Sr8S2Te5Se [Immm] by DFT (r2SCAN) -> electron effective mass m* 0.37 m_0
PdZrAs [P31m], arsenic-site bismuth (next to 3 Pd and 6 Zr), substituted fraction x = 1/9 by BLYP (remark: doubtful: the average over energy may be far from the value at the Fermi level itself, and can even change the other way) -> density of states within about 0.4 eV of the Fermi energy 0.615 states/eV per atom
VGdO4, slab cut parallel to the (100) plane, film thickness ~7 Å by DFT (r2SCAN) -> electron affinity (EA) 4.11 eV
Si2Te2I [P-1], freestanding sheet, thickness 1 layer by HSE12 -> theoretical minimum direct band gap 2.895 eV
PtSr3 [P312], strontium-site potassium, substituted fraction x = 1/18 by OFR2 -> density of states within about 0.4 eV of the Fermi energy 0.589 states/eV per atom
Hg3STe2 [Imm2] by Stillinger-Weber (force field) -> lowest optical phonon frequency at Γ (imaginary shown as negative) 46.95 1/cm
VW4CrN6 [P3m1] by DFT-PBEsol -> density of states within about 0.4 eV of the Fermi energy 0.555 states/eV per atom
La2FeAlO6 [R-3] by DD-r2SCANH (remark: not the ground state) -> theoretical largest gap near EF 4.044 eV, theoretical gap between the highest occupied and lowest unoccupied levels 4.044 eV, maximum local spin moment 4.175 μB
AlZnCuNi [P4mm], aluminum-site lead, substituted fraction x = 1/8 by hybrid DFT (HSE06) -> density of states within about 0.4 eV of the Fermi energy 0.260 states/eV per atom
Ga6InAs7 [Cm], arsenic-site phosphorus (site 5 of 7), substituted fraction x = 1/21 by SevenNet-l3i5 (machine-learned potential) -> substitution energy E_sub -0.12 eV
Ga2AuBa [Cmcm], (001) surface plane, 3.6 Å thick by hybrid DFT (HSE06) -> theoretical band gap 0.00 eV
Mo2TaC, slab cut parallel to the (11-20) plane, thickness ≈ 8 Å, indices referred to the ordered cell by DFT (r2SCAN) -> work function φ 3.87 eV
ZnHg2Cd2S5 [I-4m2], (100) surface plane, 4.0 Å thick by hybrid DFT (HSE06) -> theoretical minimum direct band gap 2.595 eV
BSi2As [I-42d], (110) surface, 7.2 Å film by DFT (r2SCAN) -> work function φ 4.68 eV
Au5Pd3 [Cmmm] by DFT (r2SCAN) -> density of states within about 0.4 eV of the Fermi energy 0.521 states/eV per atom
AlB2-type MgB2 [P6/mmm], (10-11) surface plane, 10.6 Å thick by DFT (LDA) -> density of states within about 0.2 eV of the Fermi energy 0.261 states/eV per atom
GaTi3 [Pm-3n], gallium-site aluminum, substituted fraction x = 1/8 by HSEsol -> density of states within about 0.4 eV of the Fermi energy 0.933 states/eV per atom
In6Ga2TeSe7, neutral In vacancy (site 3 of 6) in a sheet, 32-atom cell by AM05 (remark: doubtful) -> total magnetic moment per cell 0.333 μB, maximum local spin moment 0.077 μB
Sn3PtIr2La3 [P-62m], (10-10) surface plane, 13.0 Å thick by v2-sregTM -> work function φ 2.80 eV
CuAl2 [P21/m], (010) surface plane, 7.0 Å thick by BEEF-vdW -> work function φ 4.34 eV
MgRhZn, (001) film, about 14 Å thick (on the ordered crystal's own axes), with In for the outermost Mg by DFT (r2SCAN) -> density of states within about 0.2 eV of the Fermi energy 0.446 states/eV per atom
ZnKB3O6 [P-1], neutral interstitial zinc, 44-atom simulation cell by hybrid DFT (HSE06) -> theoretical largest gap near EF 3.562 eV, theoretical gap between the highest occupied and lowest unoccupied levels 3.562 eV
AlPtSr2 [R3m], (11-20) surface plane, 4.3 Å thick by DFT (r2SCAN) -> work function φ 2.57 eV
Sn3AgZr5 [P63/mcm] by hybrid DFT (HSE06) -> density of states within about 0.4 eV of the Fermi energy 0.532 states/eV per atom, modulus of rigidity (Hill average) 61.15 GPa, Hill Young's modulus EH 156.3 GPa, elastic stiffness c11 214.7 GPa, elastic stiffness c12 87.90 GPa, elastic stiffness c13 58.42 GPa
TiZr2SiO8 [Cmm2], titanium-site niobium, substituted fraction x = 1/4 by r2SCAN+D3(BJ)-ATM -> total magnetic moment per cell 1 μB, maximum local spin moment 0.420 μB
Co2SrPAs [I4mm] by hybrid DFT (HSE06) (remark: doubtful: it includes the strain energy of another functional's geometry) -> formation energy from the elements -0.58 eV atom⁻¹
NpIr2Si2 [P4/nmm] by PET-OMat-S (machine-learned potential) (remark: not the ground state) -> atomic volume 16.8 A^3/atom
MoMn2Ga [P4/mmm], (110) surface, 6.3 Å film by DFT (r2SCAN) (remark: doubtful) -> net spin moment 1.53 Bohr magnetons per atom
Al3Cr2 [P4132], (001) surface plane, 11.3 Å thick by rev-vdW-DF2 (remark: doubtful: the cells may be in different spin or electronic states, so their differences needn't come from the stated change) -> net spin moment 0.04 Bohr magnetons per atom
ordered GaSe0.5S0.5 [Cm] by PET-MAD-S 1.6+D3(BJ) (machine-learned potential) -> atomic volume 22.9 A^3/atom
Sr4FeSbO8 [Cmmm], N substituting for O (next to 1 Fe), 1 in 16 by SCAN+rVV10 (remark: not the ground state; doubtful: it includes the strain energy of another functional's geometry) -> substitution energy E_sub 4.41 eV
PtSbAs [P213], (001) surface plane, 9.3 Å thick by hybrid DFT (HSE06) -> theoretical band gap 0.00 eV